SnPtS2Se2 (P3m1, No. 156), Cl-for-S substitution (site 2 of 2), 1 in 8 by BLYP (remark: doubtful: it includes the strain energy of another functional's geometry) => ΔE_sub -0.7 eV
GeBi2Sb2Te7 (P3m1, No. 156), Pb-for-Sb substitution (site 2 of 2), 1 in 6 by rev-vdW-DF2 => ΔE_sub -0.1 eV
CsAl3 (F222, No. 22), Sn-for-Al substitution (4-fold site), 1 in 18 by DFT (PBE) => ΔE_sub -0.3 eV
BaSrRu2O6 (Amm2), N substituting for O (site 2 of 4), 1 in 18 by MACE-MPA-0 (machine-learned potential) => ΔE_sub 2.4 eV
In3Te4 (R-3m, No. 166), Se-for-Te substitution (3-fold site), 1 in 16 by PET-OMat-S (machine-learned potential) (remark: doubtful: it includes the strain energy of another functional's geometry) => ΔE_sub -0.3 eV
ordered ZnSe0.5Te0.5 (P2, No. 3), I-for-Te substitution (site 1 of 2), 1 in 6 by DFT (PBE) (remark: doubtful: it includes the strain energy of another functional's geometry) => ΔE_sub 0.7 eV
ordered Ge1.5Si1.5N4 (R3, No. 146), O-for-N substitution (next to 3 Ge), 1 in 16 by MACE-MPA-0 (machine-learned potential) => ΔE_sub -2.0 eV
Ta3B4 (Immm, No. 71), Ti-for-Ta substitution (12-fold site), 1 in 15 by DFT (PBEsol) => ΔE_sub -1.1 eV
Ir2Pd (I4/mmm, No. 139), Ag-for-Ir substitution, under -0.8% of biaxial strain in the (001) plane, 1 in 18 by MACE-MPA-0 (machine-learned potential) => ΔE_sub 1.0 eV
ordered Ge0.875Si0.125 (R3, No. 146), As-for-Si substitution, 1 in 4 by DFT (PBEsol) => ΔE_sub 0.0 eV
B2 NiAl (Pm-3m), Cr substituting for Al, 1 in 16 by MACE-MPA-0 (machine-learned potential) => ΔE_sub 1.8 eV
ordered In0.5Ga0.5P0.5Sb0.5 (R3m, No. 160), Cd-for-Ga substitution, 1 in 7 by MACE-MPA-0 (machine-learned potential) => ΔE_sub -0.1 eV
marcasite-type RuP2 (Pnnm, No. 58), Mn-for-Ru substitution, 1 in 8 by r2SCAN+rVV10 => ΔE_sub 0.9 eV
Li6PtPb2 (P-62m, No. 189), Ge-for-Pb substitution, 1 in 6 by MACE-MPA-0 (machine-learned potential) => ΔE_sub -0.2 eV
ordered W0.5Mo0.5Se2 (P-1, No. 2), Bi-for-Mo substitution, 1 in 4 by DFT (PBE) (remark: doubtful: it includes the strain energy of another functional's geometry) => ΔE_sub 5.0 eV
ordered In0.5Al0.5As0.75Sb0.25 (R3m, No. 160), Si-for-Sb substitution, 1 in 4 by MACE-MPA-0 (machine-learned potential) => ΔE_sub 0.6 eV
In3Al2NAs4 (Cm, No. 8), Pb-for-Al substitution (site 2 of 2), 1 in 6 by DFT-LDA (remark: doubtful: it includes the strain energy of another functional's geometry) => ΔE_sub 1.8 eV
ordered Ga0.75Al0.25Sb (R3m, No. 160), Sn-for-Ga substitution (site 1 of 3), 1 in 12 by SevenNet-l3i5+D3(BJ) (machine-learned potential) => ΔE_sub 0.5 eV
Mg4ZnO5 (R-3m), Ag substituting for Zn, 1 in 4 by DFT (PBEsol) => ΔE_sub 3.7 eV
ordered Ge0.9Si0.1 (Cm, No. 8), Ga-for-Ge substitution (site 3 of 9), 1 in 27 by DFT-LDA => ΔE_sub 0.1 eV
MgCd5Se5Te (Cm, No. 8), Zn-for-Cd substitution (site 2 of 5), 1 in 15 by DFT (PBEsol) => ΔE_sub -0.1 eV
MgGa2O4 (I4_1/amd, No. 141), In-for-Ga substitution, 1 in 8 by PET-MAD-S 1.6 (machine-learned potential) => ΔE_sub 1.1 eV
orthorhombic MnAl6, Ru-for-Mn substitution, 1 in 4 by DFT (PBE) (remark: doubtful: it includes the strain energy of another functional's geometry) => ΔE_sub -1.1 eV
ordered MoS1.5Te0.5 (P3m1, No. 156), Bi-for-Te substitution, 1 in 4 by DFT-LDA (remark: doubtful: it includes the strain energy of another functional's geometry) => ΔE_sub 1.1 eV
Mg5Zn (P2/m, No. 10), Ag-for-Zn substitution, 1 in 4 by PET-MAD-S 1.6 (machine-learned potential) => ΔE_sub -0.2 eV
CuAu-type In0.5Ga0.5As, Ge-for-As substitution, 1 in 16 by rSCAN (remark: doubtful: it includes the strain energy of another functional's geometry) => ΔE_sub 1.4 eV
ordered Ta0.5Nb0.5N (Imm2, No. 44), Ti-for-Ta substitution, 1 in 9 by DFT (PBE) => ΔE_sub -0.6 eV
MgZnGeO4 (Imma, No. 74), Au-for-Zn substitution, 1 in 4 by revPBE+D3(BJ) (remark: doubtful: it includes the strain energy of another functional's geometry) => ΔE_sub 4.9 eV
MoSiC2 (P6_3mc, No. 186), P-for-C substitution (next to 3 Mo and 1 Si), 1 in 16 by DFT (PBE) => ΔE_sub -1.0 eV
PtPdSe3S (P2_1, No. 4), Cl-for-S substitution, 1 in 4 by rev-vdW-DF2 => ΔE_sub 0.4 eV
Sn3N4 (I4_1/amd, No. 141), Sb-for-Sn substitution (4-fold site), 1 in 12 by r2SCAN meta-GGA (remark: doubtful: it includes the strain energy of another functional's geometry) => ΔE_sub 1.7 eV
ordered SnS1.25Se0.75 (R3m, No. 160), Nb-for-Sn substitution (next to 3 S and 3 Se), 1 in 8 by DFT (PBEsol) => ΔE_sub -0.7 eV